- the reaction Ru(chd)(CO)3* → Ru(CO)3* + chd* on Ru(0001) precovered with 7.5 H per nm², 1.59 nm² cell, chd: 1,3-cyclohexadiene: RPBE//rev-vdW-DF2 (remark: DFT didn't follow the whole path; the clean surface's value is doubtful) E_TS(covered) − E_TS(clean), both relative to the gas phase 0.10 eV